First-principles data

DFT (r2SCAN) predicts that an O atom (bonded to 1 In and 2 Ga; 2.92 Å from the defect) at an O vacancy holding two H (charge +2; as one H on metal and a hydroxyl; the missing O was bonded to 1 In, 1 Ga and 1 Zn; nearest metals In at 2.0 Å, Ga at 2.0 Å, Zn at 2.5 Å, Zn at 2.9 Å and Ga at 2.9 Å) in InGaZnO4 quenched into the amorphous state at 3 K ps⁻¹ (remark: such values missed their lab check; a learned potential made the glass) has a ¹⁷O quadrupole coupling C_Q (eQV_zz/h) of 5.02 MHz and a quadrupolar asymmetry parameter η_Q of 0.58.